Calculated properties

Within EAM (force field), CoPtAuCu(110) surface (Pmm2, no. 25) (8.9 Å thick film) is found to have a surface energy of 1.72 J/m2.
ZnCdHg10Te12 (P1) was studied in PET-OMAD-S (machine-learned potential), where its formation energy equals -0.13 eV/atom.